{"formula": "Nb-W-Rh compound Nb₆WRh", "sg": "I4/mmm, tetragonal", "case": "(100) surface, 6.8 Å thick film", "xc": "DFT-r2SCAN", "workfunction [eV]": 4.42}